DFT results

* CaCu2Bi2O4Se2 in I4/mmm, neutral Bi-on-Cu antisite, 33-atom cell: r2SCAN+D3(BJ) DOS within ~0.4 eV of E_F 0.400 states/eV per atom
* MgRhGa in P31m, neutral Rh vacancy (next to 6 Ga and 3 Mg), 27-atom cell: OFR2 DOS within ~0.4 eV of E_F 0.393 states/eV per atom
* hexagonal tungsten carbide in #187, Mn_W, 1-in-18 replacement: r²SCAN DOS within ~0.4 eV of E_F 0.138 states/eV per atom
* Sc4Ir3 in #166: HSE06 DOS within ~0.4 eV of E_F 0.444 states/eV per atom